Computed values

r2SCAN run on a-InGaZnO4 (cooling rate 3 K/ps), O atom (bonded to 2 In, 1 Ga and 1 Zn at 1.90 to 2.19 Å), quenched structure 3, no defects (remark: such values missed their lab check; a learned potential made the glass; the sign means little, as η is near 1) finished: electric quadrupole coupling constant C_Q of the O-17 nucleus = -2.18 MHz, electric field gradient asymmetry parameter = 0.95